First-principles data

Formula; Space group; Functional; Remark; Magnetic moment [μB/atom]
Sn2Ag2Ge3P6; #121; r2SCAN meta-GGA; -; 0.00
Nb3Pr3Sr2O14; #5; r2SCAN meta-GGA; 4f moments left out; 0.00
K5MnZrTaO5F6; P4/nmm; r2SCAN+U+rVV10; -; 0.00
Ta2ZnO6; #44; r2SCANh; -; 0.00